Task: estimate the LDA+U result for EuZn in P4/mmm.
Answer: D(E) averaged from about 0.4 eV below to about 0.4 eV above EF 0.610 states/eV per atom and largest single-site spin moment (m_max) 6.754 μ_B

Q: What does HSE06 give for NaCl-type AlAs (remark: doubtful: it includes the strain energy of another functional's geometry)?
A: The energy relative to zinc blende is 360.5 meV per atom.

Task: estimate the PBEsol result for ordered Sn0.25Si0.375Ge0.375 in Pm (+2% uniaxial strain along [001], other dimensions held).
Answer: lowest Γ-point phonon frequency excluding acoustic modes (imaginary reported as negative) 43.30 1/cm

Q: What does r2SCAN give for CsVS2 in C2/c (-3% uniaxial strain along [010]) (remark: doubtful; without LO-TO splitting)?
A: The highest phonon wavenumber at q = 0 (without LO–TO splitting) is 463 1/cm.

Q: What does PBEsol give for ZnLa2N2 in I4/mmm?
A: The electron-phonon resistivity at 300 K is 33.8 uOhm cm.

Task: estimate the HSE12 result for Cs5RbCl2Br4 in C2/m.
Answer: polycrystalline shear wave velocity 1.313 km s⁻¹ and Debye temperature ΘD from the average sound velocity 121.4 K

Q: What does r2SCAN+SOC give for YCuInAl4 in P4/mmm?
A: The atomic volume is 18.8 Å³/atom.

Task: estimate the r2SCAN+D3(BJ) result for CuCN in R3m (remark: doubtful: it relaxed to a cell whose proportions differ from the given one's by over 8%).
Answer: calculated lowest direct band-gap energy E_dir 2.563 eV

Q: What does LAK give for LuNbSe4 in C2/c?
A: The calculated energy band gap is 0.16 eV.

Task: estimate the DSH result for KVOBr3Cl in P1 (+1.5% biaxial strain in the (001) plane, other dimensions held).
Answer: calculated energy band gap 3.64 eV

Task: estimate the r2SCAN result for GaB4As5 in Cm.
Answer: mean B–neighbor distance (4 nearest neighbors) 2.103 Å

Task: estimate the PBEsol result for TiTa2Ge2Si4 in C222.
Answer: electron-phonon resistivity at 300 K 16.0 uOhm cm

Task: estimate the PBEsol result for Sr2Y2O5 in C2/m (on the lattice of Sr2Sc2O5).
Answer: calculated energy band gap 2.99 eV

Q: What does PBEsol give for ZrNbAs in I4/mmm (remark: without LO-TO splitting)?
A: The highest phonon wavenumber at q = 0 (without LO–TO splitting) is 283 1/cm.

Q: What does PBEsol give for C15 Laves phase TaV2 (+1.6% biaxial strain in the (111) plane, other dimensions held)?
A: The lowest Γ-point phonon frequency excluding acoustic modes (imaginary reported as negative) is 146.2 1/cm.

Q: What does MACE-MPA-0 (machine-learned potential) give for VSiC2 in Pmn21 (remark: without LO-TO splitting)?
A: The highest phonon wavenumber at q = 0 (without LO–TO splitting) is 620 1/cm.

Q: What does HSE06 give for CaZnSi in P63/mmc?
A: The D(E) averaged from about 0.2 eV below to about 0.2 eV above EF is 0.136 states/eV per atom.

Task: estimate the r2SCAN result for ordered InP0.25As0.5Sb0.25 in R3m.
Answer: atomic volume 29.4 Å³/atom

Task: estimate the HISS result for SrPtO3 in Imma (+2% biaxial strain in the (100) plane).
Answer: calculated lowest direct band-gap energy E_dir 2.246 eV, strain energy 11.43 meV per atom and average in-plane stress (σxx + σyy)/2 (tensile > 0) 7.390 GPa

Q: What does LDA give for HfTiMo2 in Fm-3m?
A: The calculated energy band gap is 0.00 eV.

Q: What does PET-OMat-S (machine-learned potential) give for Li3CoNi5Ge3 in Imm2?
A: The atomic volume is 11.3 Å³/atom.

Q: What does HISS give for AgSn in Cmcm?
A: The calculated energy band gap is 0.00 eV.

Q: What does PET-OMat-S (machine-learned potential) give for CaIr2SiGe in I4mm (-1% biaxial strain in the (100) plane)?
A: The atomic volume is 17.4 Å³/atom.

Task: estimate the PET-OMAD-S (machine-learned potential) result for ordered Cd0.25Zn0.75Se in R3m (+1.2% biaxial strain in the (11-20) plane).
Answer: strain energy 2.232 meV per atom and average in-plane stress (σxx + σyy)/2 (tensile > 0) 1.250 GPa

Q: What does PBEsol give for TiTa2Sb in P42/mmc (remark: without LO-TO splitting)?
A: The highest phonon wavenumber at q = 0 (without LO–TO splitting) is 282 1/cm.

Q: What does r2SCAN give for SrNiMnZn in R3m?
A: The atomic volume is 21.6 Å³/atom.

Q: What does PBEsol give for Mg3Pd2Cu in P4/mmm?
A: The electron-phonon resistivity at 300 K is 5.8 uOhm cm.

Q: What does HSE06 give for Mg2AgZn3 in R-3m?
A: The B0 is 71 GPa.

Task: estimate the PBEsol result for Mg4NbBiN6 in Cm.
Answer: B0 116 GPa

Q: What does PBEsol give for Cd2MgTe3 in Imm2?
A: The lowest Γ-point phonon frequency excluding acoustic modes (imaginary reported as negative) is 35.95 1/cm, the average κL at 300 K is 4.533 W/mK and the κl,avg (300 K, no isotope scattering) is 4.606 W/mK.

Q: What does PET-OMAD-S (machine-learned potential) give for LaPtIn3 in I4mm (+2% biaxial strain in the (001) plane, other dimensions held) (remark: doubtful: it relaxed to a cell whose proportions differ from the given one's by over 8%)?
A: The strain energy is 8.861 meV per atom and the average in-plane stress (σxx + σyy)/2 (tensile > 0) is 2.795 GPa.

Q: What does PBEsol give for CdHg4Se5 in I-4m2?
A: The lowest Γ-point phonon frequency excluding acoustic modes (imaginary reported as negative) is 19.60 1/cm, the average κL at 300 K is 1.012 W/mK and the κl,avg (300 K, no isotope scattering) is 1.015 W/mK.